C14H9F5N2O2 (P21) by r2SCAN+rVV10 shifted to the HSE06 gap => refractive index at 589 nm nearly normal to the bc plane 1.62, refractive index at 589 nm for light polarized along b 1.81, principal index of refraction at λ = 589 nm with vibration direction 9° from c 1.90
K$_2$VCl$_6$ (Immm) by r2SCAN+U+rVV10 => average Bader charge of K 0.89 e, average Bader charge of V 1.95 e, average Bader charge of Cl -0.62 e